Calculated properties

Calculations on a silicon vacancy close to the Si(110)/SiO2 interface (1.0 Å into Si from interface 1, site bonded to 1 O and 3 Si) with DFT-HSE06 (remark: one site in one model; this method missed its lab check) yield a one third of the trace of the 29Si hyperfine tensor A, atom with the most spin, charge state -1 of -615.4 MHz.